Calculated properties

We ran ωB97M-V/SMD//B3LYP-D4 on the second transition state in the aqueous oxidation of the Si-Si bond of SiH(OSiH3)(SiH3)-SiH3 (a cluster model of silicon's native oxide) by H2O2 with NH3 (3 further explicit waters, etchant at 1 mol/L, its parts already together, multistep oxidation; at this point: Si-O forms, Si-Si breaks, O-O breaks and H transfer) and found that its Wiberg index of the scissile Si–Si bond to the leaving group is 0.68, its IAO-derived charge of the silicon center is 0.88 e and its partial charge on the leaving silicon from intrinsic atomic orbital analysis is 0.26 e.